TiBr3 (space group R-3), neutral Ti-on-Br antisite, 32-atom cell by PBE+D3(BJ) => mean outward shift of the defect site's first shell of neighbours -0.131 Å, largest shift of a host atom 0.375 Å
Pb$_2$SSe (space group R$\bar{3}$m, rhombohedral), neutral Se antisite on the S site (Se$_\text{S}$), 28-atom cell by PBE => mean outward shift of the defect site's first shell of neighbours 0.057 Å, largest shift of a host atom 0.058 Å
rutile germanium oxide, neutral Ge monovacancy (V$_\text{Ge}$), under -0.5% of biaxial strain in the (001) plane, 24-atom cell by PBEsol => mean outward shift of the defect site's first shell of neighbours 0.071 Å, largest shift of a host atom 0.093 Å
MgAg (space group P3m1), neutral Mg vacancy (site 1 of 6), 48-atom cell by PBEsol => mean outward shift of the defect site's first shell of neighbours -0.021 Å, largest shift of a host atom 0.052 Å
Mo$_3$C$_2$P (space group R32, rhombohedral), neutral C monovacancy (V$_\text{C}$), 24-atom cell by PBE => mean outward shift of the defect site's first shell of neighbours 0.074 Å, largest shift of a host atom 0.102 Å
In$_2$Ga$_2$S$_2$TeSe (space group P31m, trigonal), neutral Te antisite on the In site (Te$_\text{In}$) (next to 1 In, 2 Se and 1 Te), 24-atom cell by PBE+D3(BJ) => mean outward shift of the defect site's first shell of neighbours 0.094 Å, largest shift of a host atom 1.098 Å
Al$_2$SbBi (space group Pm, monoclinic), neutral Sb monovacancy (V$_\text{Sb}$) (site 1 of 3), 24-atom cell by PBEsol => mean outward shift of the defect site's first shell of neighbours -0.302 Å, largest shift of a host atom 0.857 Å
In$_2$AlN$_3$ (space group P3m1, trigonal), neutral N monovacancy (V$_\text{N}$) (next to 3 Al and 1 In), 24-atom cell by r2SCAN => mean outward shift of the defect site's first shell of neighbours 0.043 Å, largest shift of a host atom 0.326 Å
yttrium monoaluminate (space group Imma, orthorhombic), neutral Y monovacancy (V$_\text{Y}$), 40-atom cell by r2SCAN => mean outward shift of the defect site's first shell of neighbours 0.127 Å, largest shift of a host atom 0.159 Å
ZnCr2O4 (space group I41/amd), neutral Cr vacancy, 28-atom cell by r2SCAN => mean outward shift of the defect site's first shell of neighbours 0.168 Å, largest shift of a host atom 0.231 Å
Mg$_4$GeSiO$_8$ (space group P3m1, trigonal), neutral Si antisite on the Mg site (Si$_\text{Mg}$) (site 2 of 2), 28-atom cell by PBEsol => mean outward shift of the defect site's first shell of neighbours 0.039 Å, largest shift of a host atom 0.131 Å
LiCo$_2$O$_4$ (space group P2/m, monoclinic), neutral Li monovacancy (V$_\text{Li}$), 28-atom cell by PBE => mean outward shift of the defect site's first shell of neighbours 0.042 Å, largest shift of a host atom 0.247 Å